Calculated properties

Calculations on La$_{2}$Ba$_{2}$O$_{5}$ (space group P4/mmm, tetragonal) (lattice parameters set to Ba$_{2}$Y$_{2}$O$_{5}$ values) with DFT (PBEsol) yield a mean electron mass of 0.65 m_e. With rVV10, we obtain for CSe2 (space group P42/mnm) (at 2 GPa) a mean electron mass of 0.63 m_e. With TM, we obtain for BaMg2O3 (space group Immm) a mean electron mass of 0.55 m_e. Calculations on GaBN2 (space group P3m1) (-2% biaxial strain in the (0001) plane) with HSE06 hybrid DFT (remark: doubtful) yield a mean electron mass of 0.42 m_e. With DFT-LDA, we obtain for CuSrSeF (space group P4/nmm, tetragonal) (+0.75% biaxial strain parallel to (001)) a mean electron mass of 0.22 m_e. Calculations on YSO (space group P1, triclinic) with r2SCAN meta-GGA yield a mean electron mass of 0.95 m_e. With r2SCAN meta-GGA, we obtain for Be$_{3}$Hg$_{2}$Se$_{3}$Te$_{2}$ (space group Cm, monoclinic) (uniaxially strained by +1% along [010]) a mean electron mass of 0.15 m_e. Calculations on ScAgSeS (space group R3m, rhombohedral) with r2SCAN meta-GGA yield a mean electron mass of 1.22 m_e.